DFT results

* SiMe4 adsorbed on chlorinated rutile TiO2(110), with 2.6 terminal Cl and 2.6 bridging Cl per nm², coverage 0.87 per nm², intact: r2SCAN+rVV10 (remark: at best metastable, as a reacted form is lower in r2SCAN+rVV10) min. d(C–Ti), adsorbate C to surface Ti 2.82 angstrom, largest Δr(Si–C) upon adsorption 0.028 angstrom